Calculated properties

Σ9(114) boundary in tungsten with oxygen occupying interstice 1 in a simulation cell 2 times the base size / r2SCAN (VASP, on a learned potential's structure, cutoff ev: 450, mesh ang: 32, semicore: True) / energy of segregation per defect: -2.60 eV / grain boundary energy: 1.67 J/m²
a (10-13) grain boundary in Ru, second form / LDA (CP2K, unrelaxed, basis: double-ζ polarised, grid ry: 600, mesh ang: 28, reach ang: 12, transmission mesh ang: 130) / RA product: 0.512 fΩ m²
O-doped Cu Σ17(410) grain boundary (spacious substitutional site) / PET-MAD (a learned potential) / energy of segregation per defect: -0.81 eV / excess volume per unit grain boundary area: 0.860 Å
O2 on Rh(111), bare / r2SCAN (our DFT code, free layers: 2, k points: 12, layers: 4) / ΔE‡(O₂ dissociation): 0.00 eV / O₂ dissociative adsorption energy E_ads: -4.18 eV
oxygen adsorbed on Tc(0001) strained by -3% / the mean of r2SCAN and BEEF-vdW / oxygen adsorption energy (θ = 1/4 ML): -3.42 eV / incremental adsorption energy of O from 1/4 to 1/2 ML coverage: -3.14 eV / E_ads(O) from 1/2 to 1 ML: -2.61 eV / work function at 1/4 ML relative to the clean surface: 0.41 eV / frequency of the oxygen vibration normal to the surface at 1/4 ML coverage: 535 cm-1 / layer inversion energy for the two outermost layers under adsorbed oxygen: 0.00 eV atom⁻¹
Σ13(320) GB in Cu / LDA (Quantum ESPRESSO, on a learned potential's structure, mesh ang: 45) / grain boundary energy: 0.934 J/m²
silicon contacted by amorphous Ti₀.₃₃Si₀.₆₇ (sample 2) with In in place of Si at site 4 of plane 3 (4 neighboring Si atoms) / r2SCAN (VASP, relaxed) / segregation energy E_seg from the bulk: -0.85 eV / electron barrier height shift: 0.420 eV / dopant-induced volume change: 2.22 Å^3
As-doped a-Ti₀.₅₀Si₀.₅₀/Si contact (wide sample 5, dopant on Si site 11 in the film, next to 4 Ti + 3 Si) / HSE06 (VASP, unrelaxed) / segregation energy E_seg from the bulk: -0.42 eV / electron barrier height shift: -0.008 eV